With PBEsol, we obtain for HfNbTi2Si4 in Pmmm (-1% biaxial strain in the (001) plane) a density of states within about 0.2 eV of the Fermi level of 0.528 states/eV per atom, an energy relative to the unstrained cell of 1.593 meV/atom and a mean in-plane stress, positive in tension of -1.722 GPa.

Calculations on SnPb2CGe2 in I-4m2 with LAK yield a theoretical band gap of 0.0 eV.

With SevenNet-l3i5 (machine-learned potential), we obtain for In2BiF in P4/nmm a formation energy of -0.9 eV per atom.

With Tersoff (force field), we obtain for ordered Ge0.7Si0.3 in R3m (+3% uniaxial strain along [0001]) an energy relative to the unstrained cell of 9.541 meV/atom and a uniaxial stress, positive in tension of 4.599 GPa.